Calculated properties

crystal; symmetry; method; theoretical band gap E_g [eV]
Sc3Tl; Pm-3m; DFT (r2SCAN); 0.0